First-principles data

Calculations on ZrSSe (P3m1, trigonal) with PET-OMAD-S+D3(BJ) (machine-learned potential) yield a shear modulus (Hill average) of 31.88 GPa, a Young's modulus (Hill average) of 77.98 GPa, an elastic constant C11 of 122.8 GPa, an elastic constant C12 of 28.35 GPa, an elastic constant C13 of 18.37 GPa and an elastic constant C33 of 67.11 GPa. With PET-MAD-S 1.6 (machine-learned potential), we obtain for Mg10TlPb (C2) a formation energy of 0.0 eV per atom. Calculations on VBrCl (Cm) (+1% uniaxial strain along [100]) with PBE+D3(BJ) yield a lattice constant a of 6.107 Å, a lattice constant b of 3.671 Å, a lattice constant c of 5.990 Å, a density of 4.115 g/cm³, a mean distance to the nearest neighbour of 2.516 Å and a shortest distance from Br to its first shell of neighbours of 2.587 Å. Calculations on Cs<sub>2</sub>PdC<sub>2</sub> (P-3m1, trigonal) with GW (G₀W₀@PBE) yield a computed smallest direct gap of 2.427 eV.